[DFT (r2SCAN)] ordered W0.5Mo0.5O3 [P4cc, no. 103], (100)-plane biaxial strain: -1.5%, cell clamped out of plane: lowest zone-center optical phonon frequency (negative if imaginary) = -181.7 cm^-1
[MACE-MPA-0 (machine-learned potential)] Sn2GeSiO8 [Pmmm, no. 47]: lowest zone-center optical phonon frequency (negative if imaginary) = -46.84 cm^-1
[PET-OMat-S (machine-learned potential)] Ba2ZrTiO6 [Fm-3m, no. 225], (001)-plane biaxial strain: +2%, cell clamped out of plane: lowest zone-center optical phonon frequency (negative if imaginary) = -178.5 cm^-1
[MACE-MPA-0 (machine-learned potential)] RbCaHfNbO6 [F-43m, no. 216]: lowest zone-center optical phonon frequency (negative if imaginary) = -171.3 cm^-1
[DFT (PBEsol)] MgBe2P2 [P-3m1, no. 164], in the unit cell of MgBe2As2: lowest zone-center optical phonon frequency (negative if imaginary) = 146.1 cm^-1
[DFT (PBEsol)] ordered Al0.75In0.25P [P-43m, no. 215]: lowest zone-center optical phonon frequency (negative if imaginary) = 91.32 cm^-1
[AM05] antiperovskite Ca3PbO [Pm-3m] (remark: doubtful): lowest zone-center optical phonon frequency (negative if imaginary) = 98.49 cm^-1
[PET-OMAD-S (machine-learned potential)] yttrium chloride, 2D slab, in-plane strain: +0.75%, biaxial: lowest zone-center optical phonon frequency (negative if imaginary) = 48.20 cm^-1
[DFT (r2SCAN)] theta-CuGa2 [P4/mmm]: lowest zone-center optical phonon frequency (negative if imaginary) = 67.99 cm^-1
[PET-OMAD-S (machine-learned potential)] titanium ditelluride [Fd-3m, no. 227]: lowest zone-center optical phonon frequency (negative if imaginary) = 72.79 cm^-1
[PET-OMAD-S+D3(BJ) (machine-learned potential)] NaBiSSe [R3m, no. 160]: lowest zone-center optical phonon frequency (negative if imaginary) = 91.09 cm^-1
[DFT (PBE)] HgZnTe2 [P-4m2]: lowest zone-center optical phonon frequency (negative if imaginary) = 28.08 cm^-1
[PET-OMat-S (machine-learned potential)] CeBrCl2 [Pm, no. 6]: lowest zone-center optical phonon frequency (negative if imaginary) = 70.32 cm^-1
[DFT (PBEsol)] ordered Ge0.5Si2.5N4 [R-3m, no. 166], (0001) plane strained biaxially by -1.5%: lowest zone-center optical phonon frequency (negative if imaginary) = 227.0 cm^-1, mean clamped-ion dielectric constant = 5.467, long-wavelength refractive index n_∞ averaged over polarisation directions = 2.338, Δn (n_e − n_o) = 0.052
[SevenNet-l3i5 (machine-learned potential)] aluminum niobate [Cmmm, no. 65], +3% strain along [001], no Poisson relaxation: lowest zone-center optical phonon frequency (negative if imaginary) = -164.9 cm^-1
[MACE-MPA-0 (machine-learned potential)] Pb2BiVO6 [P4/mmm, no. 123] (remark: not the ground state): lowest zone-center optical phonon frequency (negative if imaginary) = -147.8 cm^-1